Computed values

ScRh2Si2 (I4/mmm), (100) surface, 7.9 Å film / DFT-r2SCAN / surface energy γ: 2.12 J/m2
CsClF(110) (I4/mmm), t_film = 6.0 Å / SOGGA (remark: doubtful: it includes the strain energy of another functional's geometry) / surface energy γ: 0.10 J/m2
Al3PdTa2(10-10) (P63/mmc), t_film = 13.4 Å / MS-PBEl (remark: doubtful: it includes the strain energy of another functional's geometry) / surface energy γ: 2.19 J/m2
Ga4BP5(11-20) (R3m), t_film = 7.4 Å / DFT (LDA) (remark: doubtful: it includes the strain energy of another functional's geometry) / surface energy γ: 0.89 J/m2
InRhU(10-10) (P-62m), t_film = 12.3 Å / DFT-PBEsol / surface energy γ: 1.54 J/m2
MoTaO4(100) (I41md), t_film = 3.4 Å / DFT-r2SCAN / surface energy γ: 1.51 J/m2
Au2RhSc(100) (I4/mmm), t_film = 5.8 Å / DFT-PBEsol / surface energy γ: 1.97 J/m2
Ta7Ni6 (R-3m), (10-11) surface, 8.3 Å film / DFT-PBEsol / surface energy γ: 3.08 J/m2
Pt2Ta(001) (Pnma), t_film = 12.8 Å / r2SCAN+D3(BJ) / surface energy γ: 2.76 J/m2
SnSrS2(100) (P21/m), t_film = 12.6 Å / r2SCAN+D3(BJ)-ATM / surface energy γ: 0.53 J/m2
CaMg2PBi(11-20) (P3m1), t_film = 6.7 Å / PET-OMAD-S+D3(BJ) (machine-learned potential) / surface energy γ: 0.98 J/m2
Ga2InP3(100) (C2/m), t_film = 17.9 Å / PET-OMat-S (machine-learned potential) / surface energy γ: 0.65 J/m2
Al3GaP2Sb2(010) (Cm), t_film = 10.3 Å / AM05 (remark: doubtful: it includes the strain energy of another functional's geometry) / surface energy γ: 0.64 J/m2
Cu2PdHf2(101) (P4/mbm), t_film = 12.3 Å / DFT-r2SCAN / surface energy γ: 1.99 J/m2
ZnAg4Mg2Ba(11-20) (R-3m), t_film = 4.6 Å / DFT-PBEsol / surface energy γ: 0.75 J/m2
NbTiHf2N4(11-20) (R3m), t_film = 7.8 Å / HISS (remark: doubtful: it includes the strain energy of another functional's geometry) / surface energy γ: 2.62 J/m2